DFT results

Crystal & Space group & System & Functional & Remark & Result \\
\hline
(010)-oriented double perovskite Ca2CoTeO6 surface & - & t_film = 5.6 Å & DFT-PBEsol & - & magnetic moment 0.1 μB per atom \\
vanadium chromium boride (V2CrB6) & P6/mmm & (10-10) surface plane, t_film = 8.9 Å & DFT-PBEsol & - & surface energy 3.4 J/m² \\
CrFe2Al intermetallic & F-43m & - & DFT-PBEsol & doubtful & volume 12 Å³ per atom \\
C40 CrSi2 & P6222 & Pd incorporated on the Si sublattice (PdSi), substitution level 1/18 & DFT-r2SCAN & - & substitution energy 1.6 eV \\